First-principles data

| formula | symmetry | case | functional | energy to create a vacancy of the most electronegative constituent (RPA-corrected) [eV] |
|---|---|---|---|---|
| MgCu2GeSe4 | I-42m, no. 121 | neutral Se vacancy (VSe) | r2SCAN+rVV10 with the RPA's correction | 2.42 |